compound	symmetry	case	theory	remark	result
the gas-phase reaction Al(CH3)BrCl → AlBr + CH3Cl	-	-	transition-state theory on ωB97M(2)//PBE0-D3(BJ) with Lindemann falloff	the same calculation in ωB97M-V missed its lab check on main-group rates; the program warned about an electronic state	common logarithm of the gas-phase rate coefficient in s⁻¹ at 300 °C, N$_{2}$ pressure 100 Pa -26.3
short-circuited Ru(0001)/Pca2_1-Hf$_{0.5}$Zr$_{0.5}$O$_{2}$(111)/Ru(0001) heterostructure	-	6 cation planes thick, ordered alloy, hcp Ru strained to fit the film, abrupt single-domain model, polarization counted from cubic fluorite, with 1/2 O added for each outermost cation at its top interface, polarized away from the top interface	LDA on r²SCAN+rVV10 geometries	not checked against measurements; includes any change in the interface's reconstruction	uncorrected ΔE$_{ox}$ (stoichiometric → oxidised interface, vs. O$_{2}$ at 0 K) -2.71 eV per O added
ScF$_{3}$(100) (5-fold-coordinated site)	-	reaction Sc* + 3 F* → Sc vacancy + ScF3(g) at a top Sc atom (originally bonded to 5 F), 1.62 nm² cell	HSE06-D3(BJ)//r²SCAN+rVV10	not checked against measurements; the vacancy's form may be peculiar to r2SCAN+rVV10	desorption energy of the volatile etch product 5.84 eV
amorphous InGaZnO4 (cooled at 270 K/ps)	-	Ga atom (bonded to 4 O; 3.15 Å from the defect) at an O vacancy holding one H (charge +1; as H on metal; the missing O was bonded to 1 In, 1 Ga and 1 Zn; nearest metals Ga at 1.8 Å, Zn at 1.9 Å, In at 2.2 Å, Zn at 3.2 Å and Ga at 3.2 Å)	r2SCAN	not checked against measurements; a learned potential made the glass; without the cell's charged background, about 0.2 eV higher per unit of positive charge; with the core hole its sign may differ	initial-state chemical shift of the Ga 1s binding energy from its mean in the defect-free film -0.25 eV; Ga 1s BE shift (initial state only, same atom, defective minus pristine) 0.01 eV
CCHCHCC/β-Mo$_{2}$N(001) (mixed Mo/N termination)	-	-	rev-vdW-DF2	-	nearest surface Mo distance from adsorbate C 2.13 angstrom; d$_{max}$(C-C) within the adsorbate 1.44 angstrom; intramolecular C–H bond length of the adsorbed species 1.10 angstrom
amorphous SiO2 with 4.1 OH per nm²	-	etch step (*O)3Si(OH) + HF(g) → (*O)3SiF + H2O(g) (HF replacing OH), at a site where one Si atom starts bonded to O at 1.59, O at 1.61, O at 1.64, O at 1.65 Å, 1.45 nm² cell	RPBE//r²SCAN+rVV10	r2SCAN+rVV10 missed its lab check on barriers; a lower path may exist; one patch of a glass that a learned potential made; one site of one small amorphous model; the surface is metastable, as it has a lower form	activation barrier relative to the adsorbed state 1.52 eV; E$_{TS}$ − E$_{separated}$ reactants 1.09 eV; activation energy of the reverse reaction, measured from the adsorbed products 1.53 eV
a-In–Ga–Zn–O with cation ratio In:Ga:Zn = 2:2:1	-	O atom (bonded to 3 In and 1 Ga at 1.88 to 2.48 Å), defect-free, quenched sample 3	r2SCAN	such values missed their lab check; a learned potential made the glass	¹⁷O NMR quadrupolar coupling parameter C_Q 3.07 MHz; quadrupolar asymmetry 0.83
Nb5Si3	I4/mcm	r2SCAN structure	PBEsol + Boltzmann transport with a constant relaxation time	the same calculation in r2SCAN missed its lab check on Hall coefficients for a constant mean free path	normal Hall coefficient at 295 K (low field along a, negative for n-type conduction) -5.01 ×10⁻¹⁰ m³/C; low-field ordinary Hall coefficient R$_{H}$ at 295 K for B ∥ c -8.26 ×10⁻¹⁰ m³/C; ordinary Hall coefficient R$_{0}$ in the weak-field limit at 295 K, averaged over directions (negative for electron-like carriers) -6.09 ×10⁻¹⁰ m³/C
a shorted capacitor of tetragonal (P4mm) PbTiO3 (001) between SrO-ended SrRuO3(001) electrodes	-	17 cation planes thick, ending in TiO2, cubic perovskite SrRuO3 strained to fit the film, abrupt single-domain model, with Zr in place of all the outermost cations at its top interface	PBEsol with a finer k-mesh on r²SCAN+rVV10 geometries	not checked against measurements	energy difference between polarization states (up minus down) 0.42 J/m^2
Cl on O's site in amorphous In-Ga-Zn oxide (In:Ga:Zn = 10:1:1)	-	charge -1, as a chloride ion, with two electrons trapped near it, with Cl bonded to In at 2.61 Å, In at 2.75 Å	r2SCAN	a learned potential made the glass; the ion has left its site, so it's more like an interstitial near a neutral vacancy; in a larger cell the conduction band may take its electrons	ω$_{max}$ of the defect (harmonic, host fixed) 230 1/cm; net Bader charge of that chlorine atom -0.71 e
lone sodium adatom on suspended monolayer 1H-WSe$_{2}$ with one W and three of its coordinating Se atoms missing, cut from the upper surface	-	where it lands from above, in a periodic sheet of 77 atoms	r²SCAN+rVV10	-	highest occupied level relative to vacuum on the atom side -4.54 eV; E$_{LUMO}$ − E$_{vac}$ (atom side) -4.14 eV
an isolated pair of neutral Ar and Sn atoms	-	lowest electronic state found	scalar-relativistic r²SCAN	-	highest occupied molecular orbital energy at a separation of 2 Å -3.82 eV; highest occupied molecular orbital energy at a separation of 2.2 Å -3.92 eV; highest occupied molecular orbital energy at a separation of 2.4 Å -4.02 eV; highest occupied molecular orbital energy at a separation of 2.6 Å -4.11 eV; highest occupied molecular orbital energy at a separation of 2.8 Å -4.19 eV; highest occupied molecular orbital energy at a separation of 3 Å -4.25 eV